First-principles data

formula & space group & system & method & remark & result \\
\hline
In$_4$BAs$_3$Sb$_2$ & R3m, rhombohedral & +0.5% isotropic strain within the (11$\bar{2}$0) plane & PET-OMat-S (machine-learned potential) & - & average volume per atom 28.9 Å^3/atom \\
Sr$_2$CaRuO$_6$ & I4/m, tetragonal & -2.4% equibiaxial strain in (001), other strain components zero & HSE06 hybrid DFT & doubtful & computed E$_g$ 0.64 eV \\
BaInVF$_6$ & P3m1, trigonal & spiral magnetic structure, 120° turn angle & HSE12 & - & computed E$_g$ 3.74 eV \\
Ni$_2$CuAuS$_8$ & C2/m, monoclinic & - & rev-vdW-DF2 & - & formation energy per atom -0.28 eV per atom \\